First-principles data

Formula	Symmetry	Case	Functional	Strain energy per atom [meV per atom]	σ_uniaxial (tensile > 0) [GPa]
ScInN₂	R3̄m	+2.4% uniaxial strain along [1-100]	PBE	6.072	6.569